DFT results

rhombohedral Cu6 Pd1 Pt2 [R-3m, No. 166]
functional: r2SCAN meta-GGA
nearest-neighbour spacing d(Cu–Cu): 2.38 angstrom
closest Pd–Pt contact distance: 2.62 angstrom

tetragonal In5 Pt1 Y1 [P4/mmm, No. 123]
functional: r2SCAN meta-GGA
closest Pt–In contact distance: 2.79 angstrom
nearest-neighbour spacing d(In–In): 3.03 angstrom
closest Y–In contact distance: 3.22 angstrom